Crystal; Space group; Case; Method; Result
GaSn₂Sb; I4̄2d, #122; (116) face; r2SCAN+rVV10; surface energy 0.69 J/m2
TbPd₅Sn; P4/mmm, #123; -; r2SCAN meta-GGA; "elastic shear modulus 48 GPa; Young modulus 129 GPa"
ZrCoSn; P6̄2m, #189; -; r2SCAN meta-GGA; formation energy -0.44 eV per atom
CuMg2InSe4; I-42m; (102) surface; r2SCAN meta-GGA; ΔE_ads of undissociated H₂ at the r²SCAN level -0.12 eV